Calculated properties

According to r2SCAN, NiAs-type IrSn (P63/mmc) has an Ir 5d orbital occupancy per atom of 8.2, an occupied Ir 5d band centre relative to EF of -2.55 eV, a Sn 5s orbital occupancy per atom of 1.4, an occupied Sn 5s band centre relative to EF of -7.84 eV, a Sn 5p orbital occupancy per atom of 2.4 and an occupied Sn 5p band centre relative to EF of -3.72 eV.